Computed values

| Crystal | Symmetry | Method | Maximal altermagnetic spin-splitting energy [eV] | Average altermagnetic spin splitting [eV] | Stabilization energy of the best altermagnetic state over the best non-altermagnetic state [meV per magnetic atom] |
|---|---|---|---|---|---|
| Li2MnCrO4 | C2/c | r2SCAN+U | 0.38 | 0.076 | 9.5 |
| Rb2Cu3AlF12 | C2 | DFT (r2SCAN) | 0.40 | 0.054 | 0.0 |
| NaCuFe2Se3S | Cm | DFT (r2SCAN) | 0.35 | 0.070 | -0.2 |
| KNiCl3 | Pnma | r2SCAN+U+rVV10 | 0.08 | 0.009 | 16.1 |